Computed values

Ni17 O24 Se2 Zn1 (space group R-3m); r2SCAN+U; ρ_calc: 5.82 g/cc; decomposition energy ΔE_d (compound minus competing phases): 36 meV/atom
Fe1 Ru1 Si3 (space group P2_1/c); r2SCAN; ρ_calc: 6.32 g/cc; decomposition energy ΔE_d (compound minus competing phases): 56 meV/atom; atomisation energy per atom: 5.39 eV atom⁻¹
Cs1 Hf6 O13 Rb1(100) surface (space group Cm); r2SCAN; surface energy per unit area: 0.84 J/m²
Au3TiTa3O11 (space group R-3c), (01-12) surface; r2SCAN; surface energy per unit area: 1.03 J/m²
Be1 Fe1 O4 Si1 (space group R3); r2SCAN+U; formation energy: -2.63 eV atom⁻¹
Be1 Cr1 Lu1 O4 (space group Pnma); r2SCAN; V/N: 10.4 Å³ per atom
Cd1 In1 P1 S1 (space group R3m); r2SCAN+rVV10; bulk modulus: 66 GPa
AlTi4Si2N8 (space group R3m); PBEsol; V/N: 9.9 Å³ per atom
Al10 O16 Zn1(11-20) surface (space group R3m); r2SCAN; surface energy per unit area: 1.88 J/m²
Bi2 C1 Sr6(110) surface (space group Fm-3m); r2SCAN; surface energy per unit area: 0.56 J/m²
Bi2W2O9 (space group Pbcn); r2SCAN; bulk modulus: 68 GPa
half-Heusler TiRhBi; r2SCAN; net magnetization: 0.00 μB per atom